Computed values

1. K2MgH3F [No. 71]: r2SCAN static dielectric constant κ 6.9
2. Li2Ba2ZrS5 [No. 12]: r2SCAN+D3(BJ) static dielectric constant κ 30.8
3. PbTiF6 [No. 225], -3% uniaxial strain along [001]: r2SCAN static dielectric constant κ 13.2
4. ordered Al1.5In0.5S3 [No. 8], +1% biaxial strain in the (001) plane: PBEsol static dielectric constant κ 7.2
5. CsClF6 [No. 148], +0.8% biaxial strain in the (0001) plane: r2SCAN static dielectric constant κ 8.7
6. SiN (silicon mononitride) [No. 58]: PBEsol static dielectric constant κ 8.5
7. Sr2LuPO6 [No. 225], started as C2/m: r2SCAN static dielectric constant κ 19.0
8. KRbTl2O2 [Cm], -0.8% biaxial strain in the (010) plane: PBEsol static dielectric constant κ 10.3
9. Zn4Se2STe [No. 8]: r2SCAN static dielectric constant κ 9.6
10. PbBiO2F [No. 11], +0.75% uniaxial strain along [001]: PBEsol static dielectric constant κ 24.5
11. Cu2ScInS3Te [No. 1]: PBEsol (remark: doubtful) static dielectric constant κ 15.2
12. Ba3SiSe2S2O [Cm]: r2SCAN+D3(BJ)-ATM static dielectric constant κ 12.0
13. Sn2OFBr [Cmme], +1.8% shear strain between [010] and [001]: PBEsol static dielectric constant κ 53.8
14. CdLuNO [Pmma], on the lattice of MgLuNO: PBEsol (remark: doubtful) static dielectric constant κ 13.3
15. ordered Al0.5In0.5O [No. 107], -1% uniaxial strain along [110]: PBEsol static dielectric constant κ 9.9
16. Fr2NbOF5 [No. 107], -4.5% uniaxial strain along [100]: PBEsol static dielectric constant κ 7.5
17. RbAgGe2 [No. 123]: AM05 (remark: doubtful) static dielectric constant κ 6.9
18. RbSbO2 [C2/c]: PBEsol static dielectric constant κ 10.0
19. Sr3BiBr3 [No. 221]: SG4 static dielectric constant κ 12.3
20. Li2AlBSe4 [I-4]: r2SCAN+D4 static dielectric constant κ 7.4
21. ZnGa2Te4 (zinc gallium telluride) [No. 111], on the lattice of ZnAl2Te4: r2SCAN (remark: doubtful) static dielectric constant κ 12.0
22. CsKRb2Li4Te4 [I4mm], +1.5% biaxial strain in the (001) plane, other dimensions held: r2SCAN static dielectric constant κ 8.8
23. CsGaSbH [No. 156]: PBEsol (remark: doubtful: two programs disagree under PBEsol) static dielectric constant κ 13.1
24. BaSrPdPtH8 [Cm]: r2SCAN static dielectric constant κ 11.4